Calculated properties

compound & system & theory & ⟨d_NN⟩ [Å] & thickness t measured between outermost atomic centres [Å] & unit-cell parameter a [Å] & lattice parameter b [Å] & average nearest-neighbor distance at the 6-coordinate Zr site [Å] \\
\hline
ZrSSe & two-dimensional structure & DFT (LDA) & 2.561 & 3.197 & 3.656 & 6.326 & 2.593 \\